Cu6PtNi [#123] | r2SCAN | bulk modulus K: 184 GPa
SrCaPd2Ga4 [Amm2] | r2SCAN | bulk modulus K: 55 GPa
Pd5Se2 [#15] | r2SCAN | bulk modulus K: 128 GPa
CuPt9Ta2 [#123] | r2SCAN | bulk modulus K: 261 GPa